Calculated properties

Compound	Symmetry	Method	Total magnetic moment per atom [Bohr magnetons per atom]
LaMg$_{2}$Ag$_{2}$	I4/mmm	r2SCAN	0.00
NaBeN	P-6m2	r2SCAN+rVV10	0.00
KGe5As3P4	Pmc21	r2SCAN+rVV10	0.00
paraelectric lead bismuth niobate	-	r2SCAN	0.00
La$_{3}$CdCl$_{3}$	Pm$\bar{3}$m	r2SCAN+rVV10	0.00
AlO(OH)	Pmn21	r2SCAN+rVV10	0.00
SrSnP$_{2}$Se$_{6}$	P2$_{1}$	r2SCAN+rVV10	0.00
indium monotelluride	C2/m	r2SCAN+rVV10	0.00
Na$_{7}$Pd$_{4}$As	P3m1	r2SCAN	0.00
TlBi$_{2}$F$_{7}$	Cm	r2SCAN	0.00
Cs$_{2}$Sn$_{2}$O$_{3}$	R$\bar{3}$m	r2SCAN+rVV10	0.00
In$_{4}$NbMoS$_{4}$	Pm	rev-vdW-DF2	0.00
AgBiTi$_{2}$O$_{6}$	Cm	r2SCAN	0.00
Cs$_{4}$TeS$_{5}$	P1	r2SCAN+rVV10	0.00
YNi2Ge2	I4/mmm	r2SCAN+rVV10	0.00
MoAlSi	P3$_{2}$12	r2SCAN	0.00